HSE06 with spin-orbit coupling where it matters, at 300 K predicts that GaZnAsS in Pmm2 (carriers: holes) has a valence-band DOS effective mass md* from HSE06 of 0.57 mₑ. HSE06 with spin-orbit coupling where it matters, at 300 K gives rhombohedral CsGeCl3 in R3m (carriers: holes) a valence-band DOS effective mass md* from HSE06 of 0.24 mₑ. HSE06 gives tetragonal perovskite TiSnO3 in P4mm a valence-band DOS effective mass md* from HSE06 of 0.99 mₑ, a valence band complexity factor Nv*K* from HSE06 of 2.5, a smallest eigenvalue of the HSE06 hole effective mass tensor of 0.42 mₑ, a HSE06-calculated hole mass mh along the highest-mass direction of 1.18 mₑ, an assured valence-band Fermi surface complexity factor Nv*K* from HSE06 of 2.5 and an assured m*_DOS,h (HSE06) of 0.99 mₑ. HSE06 with spin-orbit coupling where it matters, at 300 K predicts that ordered BaIn2As0.25P1.75 in P3m1 (carriers: holes) has a valence-band DOS effective mass md* from HSE06 of 0.22 mₑ.